Computed values

| formula | symmetry | case | functional | remark | result |
|---|---|---|---|---|---|
| the reaction Sc(acac)3(g) + SiH2Cl2(g) → ScSi(s) + 9/4 CH3C(O)CHCCH2(g) + 15/4 CO(g) + 15/4 H2(g) + 2 HCl(g) | - | acac: acetylacetonate | rev-vdW-DF2 | this method missed its lab check, putting depositions too far uphill | electronic contribution to the reaction energy 16.26 eV; free energy of reaction, ΔG$_r$, at 200 °C and a partial pressure of 1 bar for each gas 7.99 eV; free energy of reaction, ΔG$_r$, at 300 °C and a partial pressure of 1 bar for each gas 6.53 eV; free energy of reaction, ΔG$_r$, at 400 °C and a partial pressure of 1 bar for each gas 5.07 eV |
| clean (0001) surface of β-Si$_3$N$_4$ | - | Si atom (bonded to 3 Cl and Si, and to N of the surface; one of 2 alike) of intact adsorbed Si2Cl6, coverage 0.67 per nm² | HSE06 ΔSCF on r²SCAN+rVV10 geometries | not checked against measurements; the surface is metastable, as it has a lower form; partly dissociated, with a bond stretched by over 18%; at best metastable, as a reacted form is lower | BE(Si 2p3/2) − BE(Si 2p3/2, Si bonded to 3 Cl and Si in Si$_2$Cl$_6$ gas) -1.42 eV |
| tantalum diboride | No. 191 | vacancy-mediated migration of Ca, on Ta's site, paired with a vacancy of Ta | optB86b-vdW on r²SCAN geometries | the same calculation in r2SCAN missed its lab check | extrinsic diffusion activation energy (fixed vacancy concentration) 6.35 eV |
| zincblende GeSi | - | Ir$_{Ge}$ defect, ordered model, neutral, 1 unpaired electron | r²SCAN + T-matrix | not checked against measurements; leaves out scattering by the defect's spin or reorientation; the real, disordered material conducts heat much less well | lowest-lying phonon scattering resonance frequency, phase-shift derived, sharp or broad 1.8 THz |